## an O vacancy near the interface of amorphous Al2O3 on amorphous InGaZnO4, 1.5 Å into the amorphous InGaZnO4 from interface 1
DFT-HSE06 results
remark: one site in one model; one charge is only metastable; the glass itself may hold the carrier; a nearby site is lower; a lower state of another sort isn't counted; the carrier is trapped on other atoms nearby; a lower structure may be missing; this method missed its lab check
transition level above valence band of amorphous InGaZnO4 (+2/+1): 2.78 eV
transition level above valence band of amorphous InGaZnO4 (+2/0): 2.66 eV

## O vacancy in the vicinity of the a-InGaZnO4/a-SiO2 interface, d = 4.3 Å from interface 2 into a-InGaZnO4, local coordination 4 × Zn
DFT-HSE06 results
remark: one site in one model; one charge is only metastable; the glass itself may hold the carrier; a nearby site is lower; a lower state of another sort isn't counted; not converged with the cell's size; a lower structure may be missing; this method missed its lab check
transition level above valence band of amorphous InGaZnO4 (+2/+1): 3.01 eV
transition level below conduction band of amorphous InGaZnO4 (+2/+1): -0.38 eV
transition level above valence band of amorphous SiO2 (+2/+1): 4.18 eV
transition level below conduction band of amorphous SiO2 (+2/+1): 3.29 eV